[HSEsol] Sc₄AlInN₆ in C2/m, (010) surface, 9.4-Å-thick slab: E_vac − E_CBM = 2.03 eV
[MACE-MPA-0 (machine-learned potential)] ordered Sn₀.₂₅Ge₀.₁₂₅Si₀.₆₂₅ in Pm: volume per atom = 24.1 Å^3/atom
[HSE06@PBE] Cd2HgF6 in Immm, (100) surface, 7.7 Å film: calculated minimum direct band gap = 4.129 eV
[DFT (PBEsol)] RuRhAl2, (110) film, about 10 Å thick, with Si for the outermost Al: near-Fermi-level density of states (DOS, window half-width ≈ 0.2 eV) = 0.456 states/eV per atom
[PET-OMat-S (machine-learned potential)] Li₂Sb₂SeS₃ in P1: GH = 13.38 GPa, polycrystalline Young's modulus (Hill) = 32.83 GPa, Γ-point frequency of the computational cell's topmost phonon branch = 278.4 cm⁻¹, Poisson's ratio (Voigt–Reuss–Hill average) = 0.227, polycrystalline longitudinal sound velocity = 3.085 km s⁻¹, transverse sound velocity vt of the polycrystalline aggregate = 1.834 km s⁻¹
[PBE0@PBE] monoclinic ZrO2 in P21/c, (001) surface, 10.6 Å film: E_vac − E_VBM = 8.75 eV
[HSE06@PBE] BiSbSe₂Te in R3m, free-standing 2D crystal, 2 ML (remark: doubtful): E_vac − E_VBM = 5.46 eV
[WC] vacancy-ordered double perovskite cesium hexaiodozirconate, (111) surface, 13.3-Å-thick slab (remark: doubtful: it includes the strain energy of another functional's geometry): surface energy per unit area = 0.04 J/m²
[PET-MAD-S 1.6 (machine-learned potential)] Sr₂Ca₂SiGe in Pmn2₁, (100) surface, 9.8-Å-thick slab: surface energy per unit area = 0.81 J/m²
[HSE06@PBE] MgZn3S4 in P3m1, (11-20) surface, 3.8 Å film: E_vac − E_VBM = 7.24 eV
[DFT (PBE)] TiAlC₂ in R3̄m, (101̄0) surface, 3.6-Å-thick slab: near-Fermi-level density of states (DOS, window half-width ≈ 0.2 eV) = 0.421 states/eV per atom
[DFT (PBE)] SrRu₂As₂ in I4/mmm, (100) surface, 4.2-Å-thick slab (remark: doubtful): near-Fermi-level density of states (DOS, window half-width ≈ 0.2 eV) = 0.716 states/eV per atom
[MACE-MPA-0 (machine-learned potential)] VRuCoNiSi₈ in Cm: volume per atom = 14.1 Å^3/atom
[optB88-vdW] HfZr₅N₆ in P6̄m2, neutral vacant Zr site (site 1 of 3), 36-atom supercell, referenced to the pure elements (remark: doubtful: it includes the strain energy of another functional's geometry): formation energy E_f = 4.18 eV
[PBE+D3] Janus SnSSe in P3m1, free-standing 2D crystal, 3 ML: cleavage energy = 0.31 J/m²
[hybrid DFT (HSE06)] Al₃P₂As, (100) thin film, roughly 8 Å in thickness, a {110} face of the cubic parent, outermost arsenic substituted with nitrogen: calculated band gap = 2.10 eV
[DFT (PBE)] BaFe₂PAs in I4mm: near-Fermi-level density of states (DOS, window half-width ≈ 0.2 eV) = 0.583 states/eV per atom
[DFT (PBEsol)] Ti₅NiBPb₂ in Amm2: magnetization M = 0.18 Bohr magnetons per atom
[hybrid DFT (HSE06)] wurtzite indium mononitride in P6₃mc, (101̄0) surface, 9.2-Å-thick slab: calculated minimum direct band gap = 0.996 eV [experimental value: bulk InN (P63mc): band gap = 0.7 eV (300 K, direct)]
[PBE+D3] CuPt-ordered In₀.₅Ga₀.₅Sb in R3m, (112̄0) surface, 9.1-Å-thick slab (remark: doubtful: it includes the strain energy of another functional's geometry): surface energy per unit area = 0.50 J/m²
[DFT (r2SCAN)] TiVGe₄ in F222, substitutional Mn impurity at the vanadium site, 1 out of 6 (remark: doubtful): a = 4.945 Å, lattice constant b = 8.533 Å, c-axis lattice parameter = 8.680 Å, average nearest-neighbor distance at the 10-coordinate dopant site = 2.773 Å, ΔV/V (per-atom volumes) = 0.862 %
[PBE+D3(BJ)] Mg₂CdHgI₈ in Pm: electron effective mass = 0.37 mₑ
[RPBE] Hf₂TiVO₈ in P2/m, neutral antisite vanadium on the Hf sublattice, 24-atom supercell, referenced to the pure elements (remark: doubtful: it includes the strain energy of another functional's geometry): formation energy E_f = 3.29 eV
[DFT (PBEsol)] pyrite-type gold diantimonide, (001) surface, 10.0-Å-thick slab: mean nearest-neighbour distance = 2.708 Å, film thickness t from the outermost nuclear positions = 8.072 Å, minimum nearest-neighbour distance = 2.689 Å
[DFT (PBE)] Al₃In₅N₄P₄ in Cm (remark: doubtful: it includes the strain energy of another functional's geometry): formation energy per atom = -0.20 eV atom⁻¹
[DFT (PBE)] Cs₂O (dicesium oxide) in R3̄m, (112̄0) surface, 4.3-Å-thick slab: mean nearest-neighbour distance = 2.668 Å, film thickness t from the outermost nuclear positions = 2.725 Å, minimum nearest-neighbour distance = 2.668 Å
[DFT (PBE)] TiSi (titanium monosilicide) in Fm3̄m, (110) surface, 7.2-Å-thick slab: calculated band gap = 0.00 eV [experimental value: bulk TiSi (Pnma): band gap = 0 eV (metallic, no gap)]
[MACE-MPA-0 (machine-learned potential)] Li₂BaSi in Pmmn, neutral vacant Ba site, 32-atom supercell, referenced to the pure elements: formation energy E_f = 1.87 eV
[DFT (PBEsol)] Ru, (0001) film, about 8 Å thick, with Co for the outermost Ru: workfunction = 4.77 eV
[revTPSS] La₆YLuO₁₂ in R3̄ (remark: doubtful: it includes the strain energy of another functional's geometry): mixing energy relative to La₃YO₆ and La₃LuO₆ in the R3̄ structure = 5.587 meV per atom
[optB88-vdW] TaNbAsP in Imm2, (010) surface, 5.1-Å-thick slab: near-Fermi-level density of states (DOS, window half-width ≈ 0.2 eV) = 0.893 states/eV per atom
[DFT (PBE)] GaAl₂Sb₂As in Imm2, (100) surface, 6.4-Å-thick slab: surface energy per unit area = 0.56 J/m²